{"formula": "zinc-blende InP", "sg": "F-43m", "case": "O on P's site, net spin 0 μB at charge +1 and 1 μB at charge 0", "xc": "HISS", "remark": "such barriers missed their lab check, and real ones can be far lower", "classical electron capture barrier at charge +1 from the configuration coordinate diagram [eV]": 0.07, "Marcus electron-capture barrier, q = +1 [eV]": 0.07}
{"formula": "InGaZnO4", "sg": "P2/m", "case": "Ga–vacancy defect pair (GaZn–VO), cations ordered, O site, first shell of 3 In + 1 Zn with mean distance 2.12 Å, m_tot = 1 μB at q = +2 and 0 μB at q = +1, metastable (not lowest-energy) state at q = +1", "xc": "DD-r2SCAN", "remark": "one charge is never the lowest (negative U); the pair isn't bound at some charges; one vibration describes it poorly; from an extrapolated curve; such barriers missed their lab check, and real ones can be far lower", "classical electron capture barrier at charge +2 from the configuration coordinate diagram [eV]": 0.06}
{"formula": "beta-Si3N4", "sg": "P63/m", "case": "Sn on the Si site (SnSi), total magnetization (μB): 0 for q = 0, 1 for q = -1", "xc": "r²SCAN", "remark": "one charge is never the lowest (negative U); the carrier changes its orbital on the way; from an extrapolated curve; such barriers missed their lab check, and real ones can be far lower", "classical electron capture barrier at charge 0 from the configuration coordinate diagram [eV]": 0.16, "Marcus electron-capture barrier, q = 0 [eV]": 0.17, "Marcus barrier for valence-band hole capture by the -1 charge state [eV]": 1.33}
{"formula": "alpha-quartz SiO2", "sg": "P3221", "case": "Fe on the Si site (FeSi), total magnetization (μB): 5 for q = -1, 4 for q = -2", "xc": "HSE06", "remark": "such barriers missed their lab check, and real ones can be far lower", "classical electron capture barrier at charge -1 from the configuration coordinate diagram [eV]": 0.03, "Marcus electron-capture barrier, q = -1 [eV]": 0.03}
{"formula": "beta-Ga2O3", "sg": "C2/m", "case": "Cr on Ga's site, on the Ga site with 4 O neighbours at a mean 1.84 Å, net spin 0 μB at charge +3 and 1 μB at charge +2", "xc": "r²SCAN", "remark": "a lower electronic state was found; one charge would lose its carrier to a band; from an extrapolated curve; such barriers missed their lab check, and real ones can be far lower", "classical electron capture barrier at charge +3 from the configuration coordinate diagram [eV]": 1.05}
{"formula": "monoclinic HfO2", "case": "Mo in an interstitial position (Mo_i), net spin moment: 1 μB for charge +3, 2 μB for charge +2, metastable defect configuration for charge +3", "xc": "DD-r2SCAN", "remark": "the host also self-traps holes; such barriers missed their lab check, and real ones can be far lower", "classical thermal barrier for hole capture from the 1D configuration-coordinate model, starting charge state +2 [eV]": 1.03, "Marcus barrier for valence-band hole capture by the +2 charge state [eV]": 0.96}
{"formula": "wurtzite GaN", "sg": "P63mc", "case": "interstitial F, net spin 1 μB at charge 0 and 0 μB at charge -1", "xc": "r²SCAN", "remark": "one charge is never the lowest (negative U); such barriers missed their lab check, and real ones can be far lower", "classical electron capture barrier at charge 0 from the configuration coordinate diagram [eV]": 0.04}
{"formula": "baddeleyite (ZrO2)", "case": "Ca on the Zr site (CaZr), total magnetization (μB): 1 for q = -1, 0 for q = -2", "xc": "HISS", "remark": "one charge is never the lowest (negative U); such barriers missed their lab check, and real ones can be far lower", "classical electron capture barrier at charge -1 from the configuration coordinate diagram [eV]": 2.00}
{"formula": "4H-SiC", "case": "Cl on the C site (ClC), C(h) site, total magnetization 0 μ_B (q = +3) and 1 μ_B (q = +2), metastable structure at q = +3", "xc": "DD-r2SCAN", "remark": "such barriers missed their lab check, and real ones can be far lower", "classical thermal barrier for hole capture from the 1D configuration-coordinate model, starting charge state +2 [eV]": 0.71, "Marcus barrier for valence-band hole capture by the +2 charge state [eV]": 0.73}
{"formula": "Si-I", "case": "N–vacancy defect pair (NSi–VSi), total magnetization (μB): 0 for q = +1, 1 for q = 0", "xc": "DD-r2SCAN", "remark": "from an extrapolated curve; such barriers missed their lab check, and real ones can be far lower", "classical electron capture barrier at charge +1 from the configuration coordinate diagram [eV]": 1.21}
{"formula": "corundum (Al2O3)", "case": "native O interstitial (O_i), total magnetization (μB): 0 for q = 0, 1 for q = -1", "xc": "HISS", "remark": "one charge is never the lowest (negative U); from an extrapolated curve; such barriers missed their lab check, and real ones can be far lower", "classical electron capture barrier at charge 0 from the configuration coordinate diagram [eV]": 0.05, "Marcus electron-capture barrier, q = 0 [eV]": 0.01, "Marcus barrier for valence-band hole capture by the -1 charge state [eV]": 0.07}
{"formula": "cubic In2O3", "case": "Li on the In site (LiIn), In site with 6 O ligands, mean bond length 2.19 Å, net spin moment 1 μB when the charge is +1 and 0 μB when it is 0", "xc": "r²SCAN", "remark": "the same atoms are lower as another defect; the host also self-traps holes; from an extrapolated curve; such barriers missed their lab check, and real ones can be far lower", "classical thermal barrier for hole capture from the 1D configuration-coordinate model, starting charge state 0 [eV]": 0.03, "Marcus barrier for valence-band hole capture by the 0 charge state [eV]": 0.06}